FePaOsO6 [C2/c, no. 15]
functional: r2SCAN+U shifted to the HSE06 gap
refractive index at 589 nm for light polarized along c: 2.42
refractive index along the a axis at 589 nm: 2.75
index of refraction along b at a wavelength of 589 nm: 2.78

C6H15NO8 [P21, no. 4]
functional: r2SCAN+rVV10 shifted to the HSE06 gap
n (λ = 589 nm, E nearly ⊥ bc): 1.52
index of refraction along b at a wavelength of 589 nm: 1.57
principal index of refraction at λ = 589 nm with vibration direction 3° from c: 1.61

RbCo2SbBr8 [R-3]
functional: r2SCAN+U+rVV10 shifted to the HSE06 gap
ordinary-ray index of refraction at a wavelength of 589 nm: 2.17
refractive index at 589 nm for light polarized along c: 2.20

KLiSnS2 [C2/m, no. 12]
functional: r2SCAN+rVV10 shifted to the HSE06 gap
refractive index along the a axis at 589 nm: 2.28
index of refraction along b at a wavelength of 589 nm: 2.40
refractive index at 589 nm normal to the ab plane: 2.42

IrSbSe [P21/c, no. 14]
functional: r2SCAN shifted to the HSE06 gap
principal index of refraction at λ = 589 nm with vibration direction 42° from c: 4.45
index of refraction along b at a wavelength of 589 nm: 4.88
refractive index at 589 nm in a direction 28° from the a axis: 4.99

AgBiO(SeO4) [C2/c]
functional: r2SCAN shifted to the HSE06 gap
index of refraction along b at a wavelength of 589 nm: 2.13
n (λ = 589 nm, E nearly ⊥ bc): 2.16
principal index of refraction at λ = 589 nm with vibration direction 4° from c: 2.76

K3BS3O12 [Ibca, no. 73]
functional: r2SCAN shifted to the HSE06 gap
refractive index along the a axis at 589 nm: 1.53
index of refraction along b at a wavelength of 589 nm: 1.53
refractive index at 589 nm for light polarized along c: 1.52

Na4PdGeO6 [C2, no. 5]
functional: r2SCAN shifted to the HSE06 gap
refractive index at 589 nm normal to the ab plane: 2.03
index of refraction along b at a wavelength of 589 nm: 2.30
refractive index along the a axis at 589 nm: 2.31

RbCaYBr6 [P-31c, no. 163]
functional: r2SCAN+rVV10 shifted to the HSE06 gap
ordinary-ray index of refraction at a wavelength of 589 nm: 1.75
refractive index at 589 nm for light polarized along c: 1.74

FeHfCl6 [C2/c, no. 15]
functional: r2SCAN+U+rVV10 shifted to the HSE06 gap
principal index of refraction at λ = 589 nm with vibration direction 13° from c: 1.92
refractive index at 589 nm in a direction 14° from the a axis: 1.96
index of refraction along b at a wavelength of 589 nm: 1.96

C11H11NO4 [P21, no. 4]
functional: r2SCAN+rVV10 shifted to the HSE06 gap
principal index of refraction at λ = 589 nm with vibration direction 7° from c: 1.59
n (λ = 589 nm, E nearly ⊥ bc): 1.77
index of refraction along b at a wavelength of 589 nm: 1.79

RbAg2SbS4 [P3221, no. 154]
functional: r2SCAN+rVV10 shifted to the HSE06 gap
ordinary-ray index of refraction at a wavelength of 589 nm: 2.71
refractive index at 589 nm for light polarized along c: 2.66